{"compound": "iPrOH adsorbed on Si(100)-(2×1), with one H on each dimer atom", "system": "coverage 0.85 per nm², intact", "method": "HSE06-D3//r2SCAN+rVV10", "remark": "not checked against measurements", "adsorption energy, negative when adsorption is favourable [eV]": -0.37}
{"compound": "atomic N adsorbed on chlorinated monoclinic HfO2(-111), with 2.3 terminal Cl and 6.9 bridging Cl per nm²", "system": "coverage 0.76 per nm²", "method": "rev-vdW-DF2//r2SCAN+rVV10", "remark": "not checked against measurements; at best metastable, as a reacted form is lower in r2SCAN+rVV10", "adsorption energy, negative when adsorption is favourable [eV]": -1.21, "adsorption energy with respect to 1/2 N₂(g) [eV]": 3.95}
{"compound": "AlCl₃(ads) on clean Au(111)", "system": "coverage 0.86 per nm², intact", "method": "rev-vdW-DF2", "remark": "the same calculation in r2SCAN+rVV10 missed its lab check; the real surface's reconstruction is left out; counts from the monomer, though the vapour can be largely dimers", "adsorption energy, negative when adsorption is favourable [eV]": -1.03}
{"compound": "adsorbed atomic Cl on Si-terminated CoSi₂(111) precovered with SiCl at 5.4 × 10¹⁴ cm⁻²", "system": "1.12 nm² cell", "method": "RPBE//rev-vdW-DF2", "remark": "the same calculation in rev-vdW-DF2 missed its lab check on clean surfaces", "surface binding energy of the adsorbate, E_b (negative if bound) [eV]": -2.45, "change in adsorbate binding energy from the clean surface (positive = weakened, negative = strengthened) [eV]": 0.30}
{"compound": "atomic H adsorbed on Ir(111), with a quarter layer of O in fcc hollows (2×2)", "system": "coverage 0.98 per nm²", "method": "RPBE", "remark": "not checked against measurements", "adsorption energy, negative when adsorption is favourable [eV]": -2.64, "adsorption energy with respect to 1/2 H₂(g) [eV]": -0.35}
{"compound": "N₂H₄ adsorbed on the Mo(110)(2×1)-O surface with O in threefold hollows at 1/2 ML", "system": "coverage 0.89 per nm², intact", "method": "r2SCAN+rVV10", "remark": "not checked against measurements", "adsorption energy, negative when adsorption is favourable [eV]": -1.73}
{"compound": "Si(nPr)Cl3 adsorbed on bare Co(0001)", "system": "coverage 1.19 per nm², intact", "method": "vdW-DF2", "remark": "the same calculation in r2SCAN+rVV10 missed its lab check; at best metastable, as a reacted form is lower in r2SCAN+rVV10", "adsorption energy, negative when adsorption is favourable [eV]": -0.56}
{"compound": "BEt3 adsorbed on α-cristobalite SiO2(101) with 4.9 single silanols per nm²", "system": "coverage 0.61 per nm², intact", "method": "RPBE-D3//r2SCAN+rVV10", "remark": "the same calculation in r2SCAN+rVV10 missed its lab check", "adsorption energy, negative when adsorption is favourable [eV]": -0.45}
{"compound": "Zr(NMe2)4 adsorbed on fluorinated wurtzite ZnO(10-10), with 11.9 F per nm²", "system": "coverage 0.50 per nm², intact", "method": "RPBE-D3//r2SCAN+rVV10", "remark": "not checked against measurements; the surface is metastable, as it has a lower form; a bond of the surface opens", "adsorption energy, negative when adsorption is favourable [eV]": -2.52}
{"compound": "(benzene)(1,3-cyclohexadiene)ruthenium adsorbed on β-Si3N4(0001) with 6.0 NH2 and 6.0 NH per nm²", "system": "coverage 0.67 per nm², intact", "method": "ωB97M-V//r2SCAN+rVV10", "remark": "not checked against measurements", "adsorption energy, negative when adsorption is favourable [eV]": -0.76}
{"compound": "OCH₃(ads) on clean Cu(111)", "system": "coverage 1.14 per nm², intact", "method": "r2SCAN+rVV10", "remark": "this method missed its lab check", "adsorption energy, negative when adsorption is favourable [eV]": -2.71}
{"compound": "SiMe3(OMe) adsorbed on bare α-MoO3(010)", "system": "coverage 0.77 per nm², intact", "method": "r2SCAN+rVV10", "remark": "not checked against measurements; at best metastable, as a reacted form is lower in r2SCAN+rVV10", "adsorption energy, negative when adsorption is favourable [eV]": -0.36}
{"compound": "EtSH adsorbed on amorphous Al2O3 with 7.2 OH per nm²", "system": "coverage 0.90 per nm², intact", "method": "RPA@PBEsol//r2SCAN+rVV10", "remark": "not checked against measurements; one small patch, and a learned potential made the glass; the surface is metastable, as it has a lower form", "adsorption energy, negative when adsorption is favourable [eV]": -0.61}
{"compound": "HCN on Si-terminated tetragonal MoSi₂(112)", "method": "r2SCAN+rVV10//rev-vdW-DF2", "remark": "the same calculation in rev-vdW-DF2 missed its lab check; the surface itself rearranges", "surface binding energy of the adsorbate, E_b (negative if bound) [eV]": -1.81, "formation energy relative to CH₄(g), NH₃(g) and H₂(g) [eV]": 1.77}
{"compound": "hydroxylated monoclinic ZrO₂(001) (7.5 bridging OH per nm²) with adsorbed TiCl₄", "system": "coverage 0.93 per nm², intact", "method": "HSE06-D3//r2SCAN+rVV10", "remark": "not checked against measurements; at best metastable, as a reacted form is lower in r2SCAN+rVV10", "adsorption energy, negative when adsorption is favourable [eV]": -2.44}
{"compound": "Al/Ni-terminated NiAl(110) with adsorbed HN(CH₃)₂", "method": "RPBE//rev-vdW-DF2", "remark": "the same calculation in rev-vdW-DF2 missed its lab check", "surface binding energy of the adsorbate, E_b (negative if bound) [eV]": -0.39, "formation energy relative to CH₄(g), NH₃(g) and H₂(g) [eV]": 1.80}
{"compound": "Rh(acac)(CO)2 adsorbed on Rh(111) precovered with 5.1 H per nm²", "system": "1.57 nm² cell, acac: acetylacetonate", "method": "rev-vdW-DF2", "remark": "this method missed its lab check on clean surfaces", "surface binding energy of the adsorbate, E_b (negative if bound) [eV]": -3.17, "change in adsorbate binding energy from the clean surface (positive = weakened, negative = strengthened) [eV]": 0.10}
{"compound": "SiMe3Cl adsorbed on a free monolayer of WS2", "system": "coverage 0.72 per nm², intact", "method": "HSE06-D3//r2SCAN+rVV10", "remark": "not checked against measurements", "adsorption energy, negative when adsorption is favourable [eV]": -0.60}
{"compound": "SiH₃Br adspecies on the Si termination of Mo₅Si₃(110)", "method": "rev-vdW-DF2", "remark": "this method missed its lab check", "surface binding energy of the adsorbate, E_b (negative if bound) [eV]": -1.35, "formation energy relative to SiH₄(g), HBr(g) and H₂(g) [eV]": -2.08}
{"compound": "SiH₃I adsorbed at the Si-terminated (011) face of MnP-structured RhSi, with axes b < a < c", "method": "r2SCAN+rVV10//rev-vdW-DF2", "remark": "the same calculation in rev-vdW-DF2 missed its lab check; a pose with a barely broken bond is lower; some starts fell apart, so it may be short-lived", "surface binding energy of the adsorbate, E_b (negative if bound) [eV]": -0.96, "formation energy relative to SiH₄(g), HI(g) and H₂(g) [eV]": -1.66}
{"compound": "aniline adsorbed on bare Pt(111)", "system": "coverage 0.94 per nm², intact", "method": "r2SCAN+rVV10", "remark": "this method missed its lab check", "adsorption energy, negative when adsorption is favourable [eV]": -2.67}
{"compound": "AlMe2Cl adsorbed on hydroxylated anatase TiO2(001), with 4.7 terminal OH per nm²", "system": "coverage 0.78 per nm², intact", "method": "RPA+rSE@PBEsol//r2SCAN+rVV10", "remark": "not checked against measurements; the real surface's reconstruction is left out; counts from the monomer, though the vapour can be largely dimers; at best metastable, as a reacted form is lower in r2SCAN+rVV10", "adsorption energy, negative when adsorption is favourable [eV]": -1.63}
{"compound": "SiH₃I(ads) on TiSi(210) (Si-term., b < c < a)", "method": "r2SCAN+rVV10//rev-vdW-DF2", "remark": "the same calculation in rev-vdW-DF2 missed its lab check", "surface binding energy of the adsorbate, E_b (negative if bound) [eV]": -1.82, "formation energy relative to SiH₄(g), HI(g) and H₂(g) [eV]": -2.51}
{"compound": "RuCpEt(CO)2 adsorbed on bare RuO2(110)", "system": "coverage 0.85 per nm², intact", "method": "vdW-DF2", "remark": "the same calculation in r2SCAN+rVV10 missed its lab check", "adsorption energy, negative when adsorption is favourable [eV]": -1.44}